{"compound": "ilmenite-type calcium stannate", "system": "under uniaxial strain of -3% in the [11-20] direction, other dimensions fixed", "method": "PBEsol", "lowest optical phonon frequency at Γ (imaginary shown as negative) [cm⁻¹]": 153.4}
{"compound": "gamma-indium monoselenide", "space_group": "R3m", "system": "under +4.5% shear between [1-100] and [0001]", "method": "rVV10", "lowest optical phonon frequency at Γ (imaginary shown as negative) [cm⁻¹]": 35.82}
{"compound": "orthorhombic LaAgO3", "space_group": "Ama2", "method": "PBEsol", "lowest optical phonon frequency at Γ (imaginary shown as negative) [cm⁻¹]": 99.94, "orientationally averaged electronic relative permittivity εr,∞": 6.614, "n_avg (long-wavelength limit, mean over directions)": 2.572}
{"compound": "rock-salt CsF", "space_group": "Fm-3m", "system": "+0.75% biaxial strain in the (001) plane", "method": "PBEsol", "lowest optical phonon frequency at Γ (imaginary shown as negative) [cm⁻¹]": 105.7}